Task: estimate the r2SCAN on r2SCAN+rVV10 geometries result for a surface Ru atom (bonded to 9 Ru, and to Nb of the adsorbate; 0.1 Å below the adsorbate-free surface's top heavy atom) beside intact adsorbed NbCl5 on clean Ru(0001) surface (adsorbate coverage of 0.99 per nm²).
Answer: Ru Bader charge (ground state) -0.15 e and final-state partial charge on Ru from Bader analysis, including the charge of the core hole -0.42 e